Calculated properties

HSE06-D3(BJ)//r2SCAN+rVV10 gives the reaction H2O(g) + H* → OH* + H2(g) (exchange with a surface group; the molecule's H atom bonds to the surface group's H atom, and the rest of the molecule stays on the surface) at a surface Al atom on otherwise pristine AlN(11-20) surface (simulation cell of area 1.07 nm²) (remark: its k-points omit Γ, so the gap may be too wide) a computed thin-slab band gap including surface states before the reaction of 4.17 eV, an E_HOMO (slab, vs. vacuum, before reaction) of -6.23 eV, a vacuum-aligned lowest empty level of the slab before the surface reaction of -2.06 eV, a computed thin-slab band gap including surface states after the reaction and removal of any gaseous product of 3.65 eV, an ε_HOMO of the product slab relative to the vacuum level after removal of any volatile product of -6.19 eV and a slab LUMO energy relative to vacuum after the reaction step (any gaseous product removed) of -2.53 eV.

r2SCAN predicts that an added Rh atom in a-SrTiO3 (ensemble mean over amorphous models, lowest-energy site in each) (remark: not checked against measurements; a learned potential made the glass) has a (+3/+2) defect level above the top of the valence band of 1.25 eV, a (+2/+1) defect level above the top of the valence band of 1.51 eV and a (+1/-1) defect level above the top of the valence band of 2.73 eV.

harmonic transition-state theory on RPBE//rev-vdW-DF2 gives Mo(NH2)(HI)I2_ads → Mo(NH2)I2_ads + HI_ads on Mo2N(001) (β phase, Mo/N surface termination) (remark: close to its periodic image, so may depend on the cell's size) a 200 °C forward rate constant, log10(k/s⁻¹) of 12.2, a 300 °C forward rate constant, log10(k/s⁻¹) of 12.4 and a 400 °C forward rate constant, log10(k/s⁻¹) of 12.5.

r2SCAN on HSE06 geometries predicts that Ti on Hf's site next to a vacancy of O in HfO2 in Pca21 (charge -2, spin 1, on the O site with 4 Hf at a mean 2.18 Å, about C1 symmetry, nucleus: Hf with 7 O at 2.05 to 2.23 Å, 3.5 Å from the atom with the most spin) (remark: the electron may be partly the host's own) has a spin-up minus spin-down electron count in the atom's Voronoi cell of 0.005 electrons.

rev-vdW-DF2 gives subsurface O interstitial at the Si-terminated (112) surface of tetragonal MoSi2 (least strongly bound atom of the O adlayer (9.7 nm⁻², 8 per cell), lowest-energy site at a depth of 2.15 to 4.3 Å, other adatoms remaining on the surface) (remark: the layer reconstructs the surface, and other reconstructions may be lower) a perpendicular height of oxygen measured from the outermost atoms of the clean surface of -2.97 angstrom, a nearest O–Si separation of 1.69 angstrom, a nearest O–Mo separation of 2.08 angstrom, a d(O–O) to the nearest other atom of the adlayer of 3.88 angstrom and a q_Bader(O) of -1.41 e.

r2SCAN ΔSCF on r2SCAN+rVV10 geometries gives a surface Co atom (bonded to 9 Co, and to C of the adsorbate; 0.1 Å above the adsorbate-free surface's top heavy atom; one of 3 alike) beside the adsorbed product of the step NMe2* → NMe* + CH3* (earlier: NMe2 is adsorbed alone) on bare Co(0001) surface (surface coverage 1.19 nm⁻²) (remark: its lab check passed, but had no case like this; the product may have lower forms; about the mean of a spin-split line) a Co 2p3/2 binding energy shift relative to the substrate peak of -0.05 eV, an initial-state Co 2p3/2 chemical shift referenced to the substrate signal of -0.09 eV and a Co 2p3/2 XPS shift due to final-state effects, measured from the substrate's own peak of 0.04 eV.

r2SCAN-D4//ωB97X-D3(BJ) gives the gas-phase protolysis Si(OCH3)3(OH) + H2O → Si(OCH3)2(OH)2 + CH3OH (remark: the same calculation in ωB97M-V missed its lab check on activation energies) an activation enthalpy at 298 K relative to the separated reactants on the singlet surface of 69.3 kJ mol⁻¹.

PBEsol gives Ti in an interstitial position paired with a Ni vacancy (Ti_i–V_Ni) in Al3Ni2 in P-3m1 (in a hole beside the vacant site) (remark: not checked against measurements) an E_f − E_f(Ti_Ni) of -0.94 eV, a ΔEf relative to the most stable Ti site (Ni-rich limit set by E_f = 0 for a native defect) of 1.37 eV, a ΔEf relative to the most stable Ti site (Al-rich limit set by E_f = 0 for a native defect) of 0.46 eV and a defect formation energy relative to the lowest-energy Ti site, with chemical potentials halfway between their extremes of 0.91 eV.

detailed balance with unit sticking on rev-vdW-DF2 gives H2O adsorbed on Al-terminated NiAl(100) (remark: this method missed its lab check on binding energies) a log10 of the thermal desorption rate constant k_des in s⁻¹ at 200 °C of 6.7, a log10 of the thermal desorption rate constant k_des in s⁻¹ at 300 °C of 8.2 and a log10 of the thermal desorption rate constant k_des in s⁻¹ at 400 °C of 9.2.

PW6B95-D3(BJ)//ωB97X-D3(BJ) gives gas-phase ligand exchange between SiH2F2 and BH3 to form SiH3F and BH2F (remark: not checked against measurements) an activation enthalpy at 298 K relative to the separated reactants on the singlet surface of 34.5 kJ mol⁻¹.

HSE06 predicts that substitutional vanadium on the Hf site in zircon-type HfO4Si (charge 0, spin 1/2, about D2d symmetry, nucleus: O with 1 Si at 1.63 Å and 2 Hf at 2.12 to 2.26 Å, 4.33 Å from the atom with the most spin, mean of 8 alike) has an isotropic ¹⁷O hyperfine constant A_iso of -0.21 MHz, an anisotropic part b of the ¹⁷O hyperfine interaction (A∥ = a_iso + 2b) of -0.19 MHz and a spin-up minus spin-down electron count in the atom's Voronoi cell of 0.000 electrons.

a mean-field microkinetic model on rev-vdW-DF2 (worse than guessing on published processes) predicts that thermal ALD of W on W(110) from W(CH3)6, then HCOOH (doses: 10 Pa for 2 s then 100 Pa for 10 s, with 5 s purges) (remark: this model missed its lab check; the model has no sink for the precursor's carbon, so any that stays limits growth; saturation is unsure, as dense layers rebuild the surface; self-limited growth) has a net GPC (W, 400 °C) of 2.0 atoms/nm².

transition-state theory on HSE06-D3(BJ)//r2SCAN+rVV10 gives the etch step (*N)3Si(NH2) + HF(g) + HF(g) → (*N)3SiF + HF(g) + NH3(g) (HF replacing NH2, with a second HF as the proton's relay) on a-Si3N4 with 4.3 NH2/nm² and 4.3 NH/nm² (Si center with Si-N distances of 1.72, 1.75, 1.77 and 1.77 Å before reaction, 1.72 Å bond cleaved, 1.16 nm² simulation cell) (remark: r2SCAN+rVV10 missed its lab check on barriers; a higher saddle may lie on the way; a proton is already shared or passed in the adsorbed state; its edge-sharing tetrahedra may be unusually reactive; one patch of a glass that a learned potential made; one site of one small amorphous model; the saddle covers only a later part of the step; the surface is metastable, as it has a lower form) a log10(k/s⁻¹) for barrier crossing from the adsorbed state at 25 °C of -7.9, a log10(k/s⁻¹) for barrier crossing from the adsorbed state at 250 °C of 1.3 and a log10(k/s⁻¹) for barrier crossing from the adsorbed state at 600 °C of 6.3.

r2SCAN+rVV10 predicts that the band of the C-H stretch of CH3 bonded to Al and Mo (the lower in wavenumber of 2 such; one mode per cell) at the reacting site after the step AlMe3 → AlMe2* + Me* on pristine Mo(110) (simulation cell of 1.1 nm²) (remark: the product may have lower forms) has an average length of the stretching bonds of 1.120 angstrom and an interatomic force constant along the bond axis, from the Cartesian Hessian of 23.5 eV/Å².

r2SCAN with a full core hole predicts that an O atom (neighbours Zn at 1.97 Å (which has 4 O), Zn at 1.97 Å (4 O), Zn at 1.98 Å (4 O), Zn at 2.25 Å (4 O); 2.31 Å from the defect) at an O vacancy (charge 0; the missing O was bonded to 4 Zn; nearest metals Zn at 1.7 Å, Zn at 1.8 Å, Zn at 2.0 Å, Zn at 3.1 Å and Zn at 3.3 Å) in a-Ga-Zn-O (cation ratio Ga:Zn = 1:2) (convolved with a 1 eV broadening function, energies calibrated on the observed peak of ZnO) (remark: not checked against measurements; a learned potential made the glass) has an O K-edge absorption cross section at the 1st of 2 peaks of 1.02 Mb and a σ_abs at O K-edge peak 2 of 2 of 0.60 Mb.

HSE06 predicts that substitutional In on the Ga site paired with substitutional S on the O site (In_Ga–S_O) in beta-Ga2O3 (charge +1, spin 1/2, on the O site with 3 Ga at a mean 1.91 Å and the Ga site with 6 O at a mean 2.00 Å, about C1 symmetry, nucleus: Ga with 6 O at 1.92 to 2.06 Å, 3.17 Å from the atom with the most spin) (remark: this charge is never the stable one) has a ⁶⁹Ga quadrupolar coupling constant CQ of 10.4 MHz, an EFG asymmetry parameter η of 0.22, a spin-up minus spin-down electron count in the atom's Voronoi cell of -0.004 electrons, a l = 0 projected spin population in the atom's PAW sphere of -0.002 electrons and a p-projected spin magnetization within the atom's PAW sphere of -0.003 electrons.